DFT results

freestanding Hf$_{0.5}$Zr$_{0.5}$O$_2$ membrane with (001) faces and 6 cation layers, derived from the tetragonal P42/nmc polymorph, planes indexed in a 3.6 × 3.6 × 5.2 Å lattice, alternating hafnium and zirconium planes, 2 F replacing oxygen at each of 1 site(s) per 26 Å² per face
functional: r2SCAN+rVV10
remark: not checked against measurements; the film left that phase as it relaxed, and what it became depends on the search; the k-mesh can miss a band edge
ionisation energy (mean of both faces): 8.14 eV
electron affinity (mean of both faces): 3.59 eV
calculated band gap (counting any surface states): 4.5 eV

amorphous HfO$_2$ with 6.7 OH/nm², reaction GeH4 → GeH3* + H* (with the H going to the surface's O), 1.19 nm² supercell
functional: rev-vdW-DF2//r2SCAN+rVV10
remark: not checked against measurements; one patch of a glass that a learned potential made; other bonds change too
reaction energy (from the separated reactants to the adsorbed products): 0.40 eV

*MoO$_2$I$_2$ → *MoO$_2$I + *I on Mo$_3$Si(110) (Si-terminated)
functional: rev-vdW-DF2
remark: this method puts whole depositions too far uphill
reaction energy (each species adsorbed separately): 0.09 eV

HCOOH* dissociation to HCOO* and H* on the Ru(0001) surface with 1.9 preadsorbed EtCp ligands per nm², surface cell area 1.59 nm²
functional: r2SCAN+rVV10//rev-vdW-DF2
remark: the same calculation in rev-vdW-DF2 missed its lab check on clean surfaces' barriers; the clean surface's cell may differ in width
energy of the transition state less that on the clean surface, both relative to the gas: -0.07 eV